First-principles data

We ran r²SCAN+rVV10 on cubic SrF2(110) covered by cubic Ag3PO4(110) and found that its work of separation is 0.85 J m-2, its shortest film–substrate distance is 2.26 angstrom and its interface dipole Δ is 1.47 eV. We ran r²SCAN on crystalline W3Ru on top of a-ZrO2, interfacial oxygen 4.5 nm⁻² (remark: a learned potential made the glass) and found that its work function of the metal surface exposed by separating the interface is 5.557 eV and its W_sep (unrelaxed) is 3.310 J m-2.